Simulation summary

When Al2N3Y [P-3m1] is calculated with WC, the computed band gap is 0.59 eV.
We ran PBEsol on a sheet of Bi3SbTe6 (+3.2% biaxial strain in its plane) and found that its VBM depth below vacuum is 5.41 eV.